DFT results

Formula & Symmetry & Functional & Mean net atomic charge of Sr from Bader analysis [e] & Mean net atomic charge of Cd from Bader analysis [e] & Mean net atomic charge of B from Bader analysis [e] & Mean net atomic charge of O from Bader analysis [e] \\
\hline
Sr$_{2}$Cd(BO$_{3}$)$_{2}$ & C2/m & r²SCAN & 1.65 & 1.36 & 2.39 & -1.57 \\